Simulation summary

Within r2SCAN+D3(BJ), a sheet of orthorhombic SiSe in No. 36 (2L) is found to have an electron effective mass of 0.32 m_e.

Within PBEsol, the (101̄0) rhombohedral Sc₄RhPd₂Ag surface in No. 166 (4.0 Å thin film) is found to have a surface energy of 1.53 J/m2.